{"formula": "HfTiGe2O8", "sg": "Immm, orthorhombic", "case": "neutral missing O atom (next to 2 Ge and 1 Ti), 36-site supercell", "xc": "r²SCAN", "mean outward displacement of first-shell atoms from the defect site [Å]": 0.116, "maximum host-atom displacement [Å]": 0.396}
{"formula": "monoclinic SrC2", "case": "neutral missing C atom, 24-site supercell", "xc": "HSE06@PBE", "remark": "doubtful", "theoretical widest gap in the density of states around E_F [eV]": 1.223}
{"formula": "ScGaO3", "sg": "C2/m", "case": "(001) surface, 17.6 Å film", "xc": "LDA", "ionization energy [eV]": 6.93}
{"formula": "YNi2Si2", "sg": "I4/mmm, tetragonal", "case": "Cu substitutional on Ni, doped with 10% copper", "xc": "PBEsol", "electronic DOS in a window of about ±0.4 eV centered on the Fermi energy [states/eV per atom]": 0.549}
{"formula": "Sc5InN6", "sg": "P-3m1, trigonal", "case": "neutral missing N atom (site 1 of 3), 48-atom cell, μ_i = μ_i(pure element)", "xc": "PET-OMat-S (machine-learned potential)", "defect formation enthalpy ΔH_f [eV]": 3.57}
{"formula": "In2Ga3AlAs5P", "sg": "P1, triclinic", "xc": "PET-MAD-S 1.6+D3(BJ) (machine-learned potential)", "longitudinal sound velocity v_l (polycrystalline) [km s⁻¹]": 4.732, "polycrystalline transverse sound velocity [km s⁻¹]": 2.676, "Debye temperature from elastic constants [K]": 308.2}
{"formula": "In4Te2SeS", "sg": "Pm, monoclinic", "case": "two-dimensional crystal, number of layers: 2", "xc": "revPBE+D3(BJ)", "ionization energy [eV]": 5.18}
{"formula": "Al2GaAs3 (100) surface", "sg": "I-4m2, tetragonal", "case": "t_film = 8.0 Å", "xc": "PBE", "ionization energy [eV]": 5.23}